Computed values

HISS+SOC predicts that CsK₂LiCl₄ (Cmmm) (remark: doubtful: the cell and its end members may not have kept one structure) has an energy relative to the composition-weighted average of CsK₃Cl₄ and CsLi₃Cl₄ in their Cmmm forms of -2.586 meV atom⁻¹.